First-principles data

Q: What does DFT-LDA give for ScVC2 (space group P-6m2)?
A: The ΔH_f is -0.64 eV per atom.

Task: estimate the HSE06 hybrid DFT result for BaIN3 (space group P2_1/m, monoclinic).
Answer: calculated electronic band gap 4.06 eV

Q: What does a learned potential, quasi-harmonic to first order, on a structure that the potential relaxed and DFT didn't give for HIr3Ti2Zr3 (space group P6_3/mcm, hexagonal)?
A: The direction-averaged linear CTE at 300 K (MLIP) is 8.2 10⁻⁶/K, the average coefficient of linear thermal expansion between 300 and 1000 K from a machine-learned interatomic potential is 9.0 10⁻⁶/K, the average Grüneisen parameter at 300 K from a machine-learning potential is 1.93, the thermal pressure coefficient at 300 K from a machine-learning potential is 4.49 MPa/K, the linear thermal expansion coefficient along the a axis at 300 K from a machine-learning potential is 9.2 10⁻⁶/K and the linear thermal expansion coefficient along the b axis at 300 K from a machine-learned potential is 9.2 10⁻⁶/K.

Task: estimate the rev-vdW-DF2 result for wurtzite InP (space group P6_3mc, hexagonal).
Answer: net spin moment 0.00 μ_B/atom

Task: estimate the r2SCAN meta-GGA result for perovskite O3RhTm.
Answer: ΔH_f -2.51 eV per atom

Q: What does Boltzmann equation in PET-OMAD, on a structure that the potential relaxed and DFT didn't give for As2PdRbTl (space group Cmcm, orthorhombic) (temperature: 300)?
A: The MLIP-BTE fraction of phonon thermal conductivity arising from intermode tunneling at 300 K is 23 %, the 4ph share of the total scattering rate of heat-carrying phonons at 300 K (phonon BTE with an ML potential) is 25 % and the MFP below which phonons contribute 50% of κ_lat at 300 K (ML potential, BTE) is 5.6 nm.

Task: estimate the r2SCAN meta-GGA result for NbReSi (space group Pnma, orthorhombic).
Answer: net spin moment 0.00 μ_B/atom

Q: What does HSE06 hybrid DFT give for CaSnZn (space group F-43m, cubic)?
A: The static dielectric constant κ is 19.7.